Computed values

B2GP-PLYP-D3(BJ)//ωB97X-D3(BJ) predicts that gaseous SiMe2(NCO) (name: (isocyanato)dimethylsilicon) (remark: not checked against measurements) has a vertical IE of 7.66 eV, an adiabatic ionisation energy of 6.49 eV, a vertical electron affinity of 0.74 eV, an adiabatic electron affinity Eea of 1.45 eV and an anion vertical detachment energy of 2.12 eV.

PBE0-D3(BJ)//ωB97X-D3(BJ) gives gaseous Mo(O)Et (name: ethyloxomolybdenum) (remark: not checked against measurements) a vertical IE of 7.33 eV and a vertical electron affinity of 0.51 eV.

r2SCAN-D4//ωB97X-D3(BJ) predicts that gaseous LiH (name: lithium hydride) (remark: not checked against measurements) has a vertical IE of 7.96 eV, an adiabatic IE to a weakly bound cationic complex of fragments of 7.59 eV and a vertical electron affinity of 0.36 eV.

ωB97M-V//ωB97X-D3(BJ) gives gaseous BiOF (name: fluorooxobismuth) (remark: not checked against measurements) a vertical IE of 10.26 eV, an adiabatic ionisation energy of 9.83 eV, a vertical electron affinity of 1.63 eV, an adiabatic electron affinity Eea of 1.85 eV and an anion vertical detachment energy of 1.96 eV.

ωB97M-V//ωB97X-D3(BJ) predicts that gaseous B(OEt) (name: ethoxoboron) (remark: not checked against measurements) has a vertical IE of 9.15 eV, an adiabatic ionisation energy of 8.83 eV, an adiabatic electron affinity (anion is a weakly bound complex of fragments) of 0.79 eV and an anion vertical detachment energy (anion consists of loosely bound fragments) of 2.88 eV.

B2GP-PLYP-D3(BJ)//ωB97X-D3(BJ) predicts that gaseous ZnEt2(OH2) (name: aquadiethylzinc) (remark: not checked against measurements) has a vertical IE of 8.18 eV and an adiabatic ionisation energy of 7.47 eV.

r2SCAN-D4//ωB97X-D3(BJ) predicts that gaseous ZnCl2(PH3) (name: dichloro(phosphine)zinc) (remark: not checked against measurements) has a vertical IE of 9.76 eV, an adiabatic electron affinity (anion is a weakly bound complex of fragments) of 0.91 eV and an anion vertical detachment energy (anion consists of loosely bound fragments) of 2.68 eV.

ωB97M-V//ωB97X-D3(BJ) predicts that gaseous Si(SiH3)F2 (name: difluoro(silyl)silicon) (remark: not checked against measurements) has a vertical IE of 8.37 eV, a vertical electron affinity of 1.34 eV, an adiabatic electron affinity Eea of 2.05 eV and an anion vertical detachment energy of 2.51 eV.

ωB97M-V//ωB97X-D3(BJ) predicts that gaseous NFCl (name: chlorofluoronitrogen) (remark: not checked against measurements) has a vertical IE of 10.96 eV, an adiabatic ionisation energy of 10.65 eV and a vertical electron affinity of 1.15 eV.

ωB97M-V//ωB97X-D3(BJ) predicts that gaseous InMe(NH3) (name: ammine(methyl)indium) (remark: not checked against measurements) has a vertical IE of 6.83 eV and an adiabatic ionisation energy of 6.59 eV.

PBE0-D3(BJ)//ωB97X-D3(BJ) gives gaseous PH (name: phosphorus monohydride) (remark: not checked against measurements) a vertical IE of 10.25 eV, an adiabatic ionisation energy of 10.25 eV, a vertical electron affinity of 0.95 eV, an adiabatic electron affinity Eea of 0.96 eV and an anion vertical detachment energy of 0.95 eV.

B2GP-PLYP-D3(BJ)//ωB97X-D3(BJ) predicts that gaseous HCS (name: thioformyl radical) (remark: not checked against measurements) has a vertical IE of 8.32 eV, an adiabatic electron affinity Eea of 0.76 eV and an anion vertical detachment energy of 1.18 eV.

ωB97M-V//ωB97X-D3(BJ) predicts that gaseous ZrMeCl3 (name: trichloro(methyl)zirconium) (remark: not checked against measurements) has a vertical IE of 10.62 eV, an adiabatic ionisation energy of 9.66 eV, a vertical electron affinity of 0.70 eV, an adiabatic electron affinity Eea of 1.27 eV and an anion vertical detachment energy of 1.88 eV.

B2GP-PLYP-D3(BJ)//ωB97X-D3(BJ) gives gaseous SnEtCl (name: chloro(ethyl)tin) (remark: not checked against measurements) a vertical IE of 8.46 eV, an adiabatic ionisation energy of 8.08 eV, a vertical electron affinity of 1.03 eV, an adiabatic electron affinity Eea of 1.21 eV and an anion vertical detachment energy of 1.28 eV.

ωB97M-V//ωB97X-D3(BJ) gives gaseous SnH(CF3) (name: hydrido(trifluoromethyl)tin) (remark: not checked against measurements) a vertical IE of 9.47 eV, an adiabatic ionisation energy of 8.98 eV, a vertical electron affinity of 1.61 eV, an adiabatic electron affinity Eea of 1.72 eV and an anion vertical detachment energy of 1.77 eV.

B2GP-PLYP-D3(BJ)//ωB97X-D3(BJ) predicts that gaseous CdO (name: cadmium monoxide) (remark: not checked against measurements; spin-contaminated; the neutral has a lower form) has a vertical IE of 8.64 eV and an adiabatic ionisation energy of 8.57 eV.